elemental tantalum (Ta) (space group Im3̄m, cubic), step running along the [11̄0] direction on the (110) facet, no reconstruction, monolayer-high, from the (3 3 2̄) vicinal surface with 4.9 Å wide terraces | PBEsol (remark: the same calculation in r2SCAN+rVV10 missed its lab check) | ledge formation energy per edge repeat unit 921 meV | step energy per unit length 198.4 meV/Å
gas-phase reaction WCp2H2 + H2O → WCpH2(OH) + CpH | PBE0-D3(BJ) (remark: not checked against measurements; the barrier from the reactants' complex may be much higher) | single-step enthalpy barrier at 298 K from separated reactants 160.5 kJ mol⁻¹ | entropy of activation at 298 K and 1 bar (elementary step, from separated reactants) -152 J/(mol K)
hydroxylated m-ZrO₂(1̄11) (4.5 bridging OH nm⁻²), reaction O-H* + ZrCp(NMe2)3 → O-Zr(C5H5)(NMe2)2* + HNMe2 (first ligand exchange), cell cross-section 1.33 nm² parallel to the surface | rev-vdW-DF2//r²SCAN+rVV10 (remark: r2SCAN+rVV10 missed its lab check on barriers; the saddle covers only part of the step; the saddle may be that of another motion) | activation energy referenced to an intermediate 0.24 eV | apparent activation energy (TS relative to the separated reactants) -1.71 eV | reverse barrier height with respect to the products in their adsorbed state 0.37 eV | Ea,overall incl. desorption (largest energy increase from any state to a later one) 0.24 eV
Ru(0001) slab with an ordered (2×2) overlayer of O adatoms in threefold hcp positions (¼ monolayer), N atom (bonded to O, and to Ru of the surface) of intact adsorbed NO, θ = 0.99 nm⁻² | r²SCAN on r²SCAN+rVV10 geometries | Bader effective charge of nitrogen in the ground state 0.19 e | Bader charge on N in the core-hole state, including the charge of the hole -0.33 e | number of electrons gained by the adsorbate on core-hole formation from Bader analysis, which overestimates the charge transfer 1.09
self-standing CeO₂(100) film of 6 cationic layers derived from the bulk Fm-3m fluorite structure, zero adsorbate coverage | PBEsol on r²SCAN+rVV10 geometries (remark: not checked against measurements) | specific surface energy (mean of both faces) 1.64 J m-2 | energy relative to the bulk cubic (fluorite, Fm-3m) phase 502.0 meV per cation | absolute electrostatic potential energy difference between the vacuum regions on either side of the slab 0.00 eV
amorphous 2:1:1 indium-gallium-zinc oxide, In atom (with a share of the trapped electrons; neighbours O at 2.07, 2.16 and 2.28 Å; nearest metal In at 3.08 Å; 2.8 Å from the defect) at an O vacancy holding one H (charge -1; as H on metal; the missing O was bonded to 3 In and 1 Zn; nearest metals Zn at 1.8 Å, In at 2.2 Å, In at 2.7 Å, In at 2.8 Å and In at 3.4 Å) | HSE06 on r²SCAN geometries (remark: such values missed their lab check, which had only other elements; a learned potential made the glass; it may ionize in a larger cell; metals trap two of the electrons, and in HSE06 such forms are almost never as stable as charge +1) | ¹¹⁵In quadrupolar coupling constant C_Q 306 MHz | η (EFG) 0.67
La-Zn-Ga compound LaZnGa (space group P6₃/mmc, hexagonal), structure optimized with r2SCAN | LAK + Boltzmann transport with a constant mean free path (remark: not checked against measurements) | transverse ordinary magnetoresistance Δρ/ρ0 (three-axis mean, B × mean free path = 100 T·nm) 2.0 % | transverse ordinary magnetoresistance Δρ/ρ0 (three-axis mean, B × mean free path = 1000 T·nm) 65 % | orbital contribution to the longitudinal magnetoresistance at Bλ = 100 T nm, averaged over x, y and z 0.68 % | orbital contribution to the longitudinal magnetoresistance at Bλ = 1000 T nm, averaged over x, y and z 12 %
bare Ir(111), O atom (bonded to C, and to Ir of the surface) of intact adsorbed CF3COOH, coverage 0.98 per nm² | r²SCAN ΔSCF on r²SCAN+rVV10 geometries (remark: not checked against measurements) | O 1s binding energy plus the adsorbate-free surface's work function minus the 1s binding energy of O bonded to C in gaseous CF₃COOH -3.66 eV | initial-state part of BE(O 1s) + Φ(adsorbate-free surface) − BE(1s of C-bonded O in CF₃COOH gas) 0.38 eV | electronic relaxation part of the work-function-corrected oxygen 1s XPS shift vs. O attached to C in CF₃COOH vapour (Φ of the adsorbate-free surface added) -4.04 eV